We ran PBEsol at r²SCAN's lattice on N on Si's site next to Te on Si's site in diamond cubic Si (Fd-3m) (charge +1, C3v symmetry) and found that its ⟨d(N–Si)⟩ (defect N, 3 neighbors, 64-site cell, 1 k-point) is 1.840 Å.